Hf2Nb2C3 [P-1], neutral C vacancy (next to 3 Hf and 3 Nb), 35-atom cell
functional: DFT-PBEsol
DOS within ~0.4 eV of E<sub>F</sub>: 0.381 states/eV per atom

La12AgAl3 [P4/mmm], neutral La vacancy (site 4 of 5), 32-atom cell
functional: DFT (r2SCAN)
DOS within ~0.4 eV of E<sub>F</sub>: 1.159 states/eV per atom